{"formula": "P-4m2 InGaSb2(112) [zincblende (110)] on I-42d ZnSnSb2(110), fit 2", "xc": "HSE06", "remark": "not checked against measurements", "valence band discontinuity ΔE_v (positive if higher in the film) [eV]": 0.03, "conduction band discontinuity ΔE_c (positive if higher in the film) [eV]": -0.22}
{"formula": "trigonal Se (10-10) deposited on rock-salt MgO (100)", "xc": "r2SCAN+rVV10 with HSE06 band edges", "valence band discontinuity ΔE_v (positive if higher in the film) [eV]": 1.17, "conduction band discontinuity ΔE_c (positive if higher in the film) [eV]": -3.95}
{"formula": "P41212 SiO2(100) on I4/mcm RbN3(112)", "xc": "r2SCAN+rVV10 with HSE06 band edges", "valence band discontinuity ΔE_v (positive if higher in the film) [eV]": -2.11, "conduction band discontinuity ΔE_c (positive if higher in the film) [eV]": -0.11}
{"formula": "I4/mmm Ca4As2O(001) on P63/mmc MoTe2(0001)", "xc": "r2SCAN+rVV10 with HSE06 band edges", "valence band discontinuity ΔE_v (positive if higher in the film) [eV]": 0.80, "conduction band discontinuity ΔE_c (positive if higher in the film) [eV]": 1.45}
{"formula": "SiO2 (100) (I-42d) deposited on rhombohedral RhF3 (10-14)", "xc": "r2SCAN+rVV10 with HSE06 band edges", "valence band discontinuity ΔE_v (positive if higher in the film) [eV]": -2.30, "conduction band discontinuity ΔE_c (positive if higher in the film) [eV]": 2.32}
{"formula": "β-KBiS2 (11-20) deposited on cubic SrTiO3 (100)", "xc": "r2SCAN+rVV10 with HSE06 band edges", "valence band discontinuity ΔE_v (positive if higher in the film) [eV]": 1.28}
{"formula": "tetragonal AlInAs2 (001) [zincblende (100)] deposited on tetragonal ZnSnAs2 (100), coincidence cell 3", "xc": "r2SCAN+rVV10 with HSE06 band edges", "remark": "not checked against measurements", "valence band discontinuity ΔE_v (positive if higher in the film) [eV]": -0.40, "conduction band discontinuity ΔE_c (positive if higher in the film) [eV]": 0.36}
{"formula": "rhombohedral GeTe (11-20) deposited on orthorhombic Zn2SnO4 (010) [spinel (110)]", "xc": "r2SCAN+rVV10 with HSE06 band edges", "valence band discontinuity ΔE_v (positive if higher in the film) [eV]": 2.88, "conduction band discontinuity ΔE_c (positive if higher in the film) [eV]": 0.77}